formula  system  method  remark  energy change on segregation from the lowest-energy site in bulk W (negative if energetically favourable) [eV]
C diffusion along the coincidence interface of W(001) with TiN(001)  8:9 lattice match, 45° rotation, strains of -0.2% and -0.2% in TiN  DFT (PBEsol)  the same calculation in r2SCAN missed its lab check; an idealized interface  -2.54
bcc W Σ9 (221)[1$\bar{1}$0] symmetric tilt grain boundary, B diffusion  -  DFT (r2SCAN)  this method missed its lab check  -3.47